Simulation summary

LiMgBS3 (space group Cc)
functional: HSEsol
formation energy: -1.05 eV/atom

IrOs2W (space group Cmcm)
functional: r²SCAN
formation energy: -0.22 eV/atom

magnesium thiogallate (space group R-3m)
functional: HSE06+D3
formation energy: -1.08 eV/atom

SnGa3In2Bi2O11 (space group P3m1)
functional: r²SCAN
formation energy: -1.62 eV/atom

AgZr3 (space group Fm-3m)
functional: r2SCAN+rVV10
formation energy: 0.15 eV/atom

CsSb2I7 (space group Fmm2)
functional: r2SCAN+rVV10
formation energy: -0.61 eV/atom

VMg2CO2 (space group I4/mmm)
functional: r²SCAN
formation energy: -2.10 eV/atom

Ag2BiNi2(AsO4)3 (space group I41/acd)
functional: r2SCAN+U
formation energy: -1.26 eV/atom

AgCsTe (space group C2/m)
functional: r2SCAN+rVV10
formation energy: -0.75 eV/atom

TiAuGa (space group R3m)
functional: r²SCAN
formation energy: -0.44 eV/atom

SnGe7B24 (space group Cm)
functional: HSE06
formation energy: 0.02 eV/atom

ordered Ba0.5Sr1.5SiO4 (space group P-1)
functional: r²SCAN
formation energy: -3.29 eV/atom

CaCu2O4 (space group I41/a)
functional: r2SCAN+U
formation energy: -1.48 eV/atom

nickel(III) sulfate (space group R-3)
functional: r2SCAN+U
formation energy: -1.31 eV/atom

Ta3C (space group R-3c)
functional: r²SCAN
formation energy: -0.34 eV/atom

Ir3HfH (space group R3m)
functional: r²SCAN
formation energy: -0.64 eV/atom